{"compound": "Si-O bond breaking by HF(aq) in SiO2 modeled as a SiF3-OSi(OSiH3)3 cluster", "system": "3 further explicit waters, etchant at 1 mol/L, associative path", "method": "ωB97M-V/SMD//B3LYP-D4", "remark": "this method missed its lab check; the change with temperature is unreliable", "Δ‡G at 80 °C (greatest increase from the reactants or any preceding local minimum) [kJ/mol]": 41.0, "log10 of the pseudo-first-order Eyring rate constant per bond in s⁻¹ at 80 °C and 1 mol/L etchant": 6.8}